Computed values

| Compound | Symmetry | Case | Functional | Remark | Result |
|---|---|---|---|---|---|
| Cu₂InGaO₄ | P-3m1 | +2.4% equibiaxial strain in (10-10), other strain components zero | HSE03 | doubtful: it includes the strain energy of another functional's geometry | strain energy per atom 30.87 meV per atom |
| MoSSe | - | two-dimensional (2D) nanosheet | HSEsol | doubtful | CBM depth below vacuum 3.51 eV |
| Cd₂SnS₃ | P-3m1 | - | DFT (r2SCAN) | without LO-TO splitting | highest Γ-point phonon frequency 261 cm⁻¹ |
| Hg₂PbP₂ | P-4m2 | - | vdW-DF-cx | - | average DOS within approximately ±0.2 eV of the Fermi level 0.467 states/eV per atom |
| TaNbCN | P-6 | - | rev-vdW-DF2 | - | average DOS within approximately ±0.4 eV of the Fermi level 0.374 states/eV per atom |
| CPb₃ | P-4m2 | - | PET-MAD-S 1.6 (machine-learned potential) | - | K0 42 GPa |
| Cd₃ZnTe₄ | Cmmm | - | DFT (PBEsol) | - | atomic volume 26.4 Å3/atom |
| lithium metatitanate (Li₂TiO₃) | C2/m | C2/m ordering, 39% unlike pairs | RPBE | doubtful | average DOS within approximately ±0.4 eV of the Fermi level 0.339 states/eV per atom |
| Ga₂AlAs₃ | P3m1 | (0001)-plane biaxial strain: -1.5% | DFT (PBEsol) | - | strain energy per atom 5.361 meV per atom; mean in-plane stress σ∥ (positive = tensile) -2.526 GPa |
| CdS₂ | Pa-3 | at the lattice parameters of ZnS₂ | PET-MAD-S 1.6 (machine-learned potential) | without LO-TO splitting | highest Γ-point phonon frequency 580 cm⁻¹ |
| SiGe | P3m1 | - | AM05 | - | E_f 0.03 eV per atom |
| WMo | Cmme | at 12 GPa | vdW-DF-cx | without LO-TO splitting | highest Γ-point phonon frequency 279 cm⁻¹ |